We ran DFT (r2SCAN) on Ag2YInI6 [R3] and found that its mean electron effective mass is 0.59 m_e. When TiAgCu [I4mm] is calculated with DFT-PBEsol, the elastic constant C33 is 214.6 GPa, the elastic constant C44 is 75.96 GPa, the largest spin moment on one atom is 0.269 μB, the Drude plasma energy (mean over directions) is 2.655 eV, the Drude plasma energy (in the basal plane) is 2.871 eV and the Drude plasma energy (along c) is 2.159 eV. We ran PET-OMat-S (machine-learned potential) on Rb2AuCl [R3m] and found that its elastic constant C44 is 6.27 GPa, its Poisson's ratio (Hill average) is 0.308, its longitudinal speed of sound in a polycrystal is 2.066 km/s, its transverse speed of sound in a polycrystal is 1.088 km/s and its elastic Debye temperature is 105.0 K. When Sn2Ge2SeS2Te [Pm] is calculated with rVV10, the formation energy is -0.35 eV/atom. We ran DFT-PBEsol on Fe3PbSn2 [P6/mmm] (remark: not the ground state) and found that its formation energy is 0.07 eV/atom. When PbZn2CdSe2Te2 [Cm] is calculated with DFT-PBEsol, the formation energy is -0.39 eV/atom. We ran rSCAN on tungsten digermanide [I4/mmm] and found that its density of states within about 0.2 eV of the Fermi level is 0.214 states/eV per atom and its mean Fermi velocity is 4.647 10⁵ m/s. When Ni5Al3 [Cmmm] (+2% biaxial strain parallel to (100)) is calculated with hybrid DFT (HSE06), the calculated band gap is 0.00 eV.